{"formula": "W2As2Se", "sg": "R-3m", "xc": "RPA@r²SCAN", "formation energy from the elements [eV/atom]": 0.33}
{"formula": "Li1 O6 Sc1 Sn2", "sg": "R3", "xc": "r²SCAN", "formation energy from the elements [eV/atom]": -2.41}
{"formula": "ZrMg2Ga", "sg": "I4/mmm", "xc": "HSE06", "formation energy from the elements [eV/atom]": -0.13}
{"formula": "Al1 In1 La2 O6", "sg": "R-3", "xc": "WC", "formation energy from the elements [eV/atom]": -2.95}
{"formula": "C10H4N2S2", "sg": "P21/c", "xc": "rVV10", "formation energy from the elements [eV/atom]": 0.09}
{"formula": "Pt6Cu3AlIn2", "sg": "C2/m", "xc": "LDA", "remark": "doubtful: it includes the strain energy of another functional's geometry", "formation energy from the elements [eV/atom]": -0.44}
{"formula": "Al4 As5 Bi1 In2", "sg": "P3m1", "xc": "PET-MAD-S 1.6 (machine-learned potential)", "formation energy from the elements [eV/atom]": -0.38}
{"formula": "In3 O6 V1", "sg": "R3", "case": "spins ferromagnetic", "xc": "PBEsol", "formation energy from the elements [eV/atom]": -1.78}